Q: What does rev-vdW-DF2//r²SCAN+rVV10 give for the etch step (*Si)3CH + Cl(g) → (*Si)3C• + HCl(g) (Cl• taking H) on 4H-SiC(000-1):H (1 ML, one H per top C atom) (periodic surface cell, 0.98 nm² in area) (remark: r2SCAN+rVV10 missed its lab check on barriers; no saddle was found; on the hexagonally stacked one of this polytype's two terraces; semilocal DFT tends to lower or remove radicals' barriers; the gas has taken charge in one state, which semilocal DFT tends to put too low)?
A: The E(TS) − E(adsorbed state) is 1.15 eV.

Task: estimate the rev-vdW-DF2//r²SCAN+rVV10 result for the reaction O-H* + O-PO(OMe)2* → (O)2PO(OMe)* + MeOH (later ligand exchange; following O-H* + PO(OMe)3 → O-PO(OMe)2* + MeOH; the grafted P is bonded to one O of the surface) on a-SiO2 (4.1 OH/nm²) (simulation box cross-sectional area: 1.45 nm2) (remark: r2SCAN+rVV10 missed its lab check on barriers; one patch of a glass that a learned potential made).
Answer: barrier height ΔE‡ 2.12 eV and activation barrier for the reverse reaction, starting from the adsorbed products 1.60 eV